Simulation summary

PET-OMAD-S+D3(BJ) (machine-learned potential) run on BaCuAs (P213) finished: E_f = -0.70 eV per atom
r2SCAN run on TaVGe (P-62m) finished: unit-cell parameter a = 6.789 Å, lattice constant c = 3.462 Å, mass per unit volume = 10.98 g cm⁻³, mean NN distance = 2.557 Å, mean separation ⟨d⟩ between germanium and its 6 closest neighbors = 2.569 Å